HSE06 predicts that VMo2Si3C6 [P3m1] has a density of states within about 0.4 eV of the Fermi level of 0.200 states/eV per atom. LDA gives orthorhombic CaAg₅AlGa [Cmcm] a density of states within about 0.4 eV of the Fermi level of 0.323 states/eV per atom. PBEsol+SOC predicts that CaCoCu4O6 [Pmm2] has a density of states within about 0.4 eV of the Fermi level of 0.551 states/eV per atom, a largest spin moment on one atom of 2.356 μB and a largest orbital moment on one atom, in size of 0.161 μB. HSE06 gives Zr2WReS8 [Pmm2] (+1.5% shear strain between [100] and [001]) a density of states within about 0.4 eV of the Fermi level of 0.197 states/eV per atom. PBEsol predicts that orthorhombic CoNiZnO₄ [Imma] has a density of states within about 0.4 eV of the Fermi level of 0.358 states/eV per atom, a spin polarisation near the Fermi level of 64.36 % and a largest spin moment on one atom of 0.796 μB. LDA predicts that hexagonal Sc₅Ge₃ [P6₃/mcm] (remark: doubtful: the average over energy may be far from the value at the Fermi level itself, and can even change the other way) has a density of states within about 0.4 eV of the Fermi level of 0.714 states/eV per atom. MS1 gives trigonal Mo₃VSe₃Te₅ [P3m1] (at 6 GPa) a density of states within about 0.4 eV of the Fermi level of 0.136 states/eV per atom, a spin polarisation near the Fermi level of -21.11 % and a largest spin moment on one atom of 0.966 μB. HSE12s gives tetragonal Rh₂CoBi [I4/mmm] (spins parallel) a density of states within about 0.4 eV of the Fermi level of 0.263 states/eV per atom, a spin polarisation near the Fermi level of -0.30 % and a largest spin moment on one atom of 2.511 μB.